Cu2 S5 Sr2 U1 in C2/m, (010) facet, t_film = 5.9 Å; DFT-PBEsol; average nearest-neighbor distance: 2.415 Å; film thickness measured between the outermost atomic centers: 4.376 Å; shortest interatomic distance: 2.143 Å
Ge1 Ni1 Sc1 in Pnma, (010) facet, t_film = 6.1 Å; DFT-r2SCAN; average nearest-neighbor distance: 2.494 Å; film thickness measured between the outermost atomic centers: 4.374 Å; shortest interatomic distance: 2.385 Å
Al1 Ga2 N3 in C222_1, (110) facet, t_film = 12.7 Å; DFT-r2SCAN; average nearest-neighbor distance: 1.877 Å; film thickness measured between the outermost atomic centers: 12.13 Å; shortest interatomic distance: 1.797 Å
In1 Nb2 Rh2 Sb1 in I-42d, (110) facet, t_film = 4.3 Å; DFT-r2SCAN; average nearest-neighbor distance: 2.516 Å; film thickness measured between the outermost atomic centers: 2.741 Å; shortest interatomic distance: 2.386 Å
Pd1 Zn5 in Amm2, (110) facet, t_film = 7.0 Å; DFT-PBEsol; average nearest-neighbor distance: 2.528 Å; film thickness measured between the outermost atomic centers: 5.064 Å; shortest interatomic distance: 2.487 Å
Au1 P1 Sr1 in Cmc2_1, (100) facet, t_film = 12.0 Å; DFT-PBEsol; average nearest-neighbor distance: 2.606 Å; film thickness measured between the outermost atomic centers: 9.248 Å; shortest interatomic distance: 2.390 Å
Pt2 Se3 Te1 in C2/m, 2D sheet, 2-layer-thick film; r2SCAN+rVV10; average nearest-neighbor distance: 2.535 Å; distance between the outermost atomic planes: 8.630 Å; mean interlayer d-spacing: 5.529 Å
GaGe2Sb in I-42d, (110) surface, 4.2 Å film; DFT-r2SCAN; average nearest-neighbor distance: 2.509 Å; film thickness measured between the outermost atomic centers: 2.923 Å; shortest interatomic distance: 2.463 Å
Ga1 Pt2 Zr2 in C2/c, (100) facet, t_film = 8.8 Å; DFT-r2SCAN; average nearest-neighbor distance: 2.596 Å; film thickness measured between the outermost atomic centers: 6.980 Å; shortest interatomic distance: 2.520 Å
Cr4 S8 Sn1 in F-43m, (001) facet, t_film = 5.0 Å; DFT-r2SCAN; average nearest-neighbor distance: 2.350 Å; film thickness measured between the outermost atomic centers: 2.799 Å; shortest interatomic distance: 2.293 Å
Al1 In3 N5 Sc1 in Imm2, (100) facet, t_film = 6.9 Å; DFT-r2SCAN; average nearest-neighbor distance: 2.029 Å; film thickness measured between the outermost atomic centers: 6.518 Å; shortest interatomic distance: 1.857 Å
Ag2 In1 Mg2, (100) surface slab, ~8 Å thick, indexed on the ordered crystal's axes, outermost Ag replaced by Hg; DFT-PBEsol; average nearest-neighbor distance: 2.843 Å; distance between the outermost atomic planes: 6.539 Å; substituent–host NN distance in the slab: 2.958 Å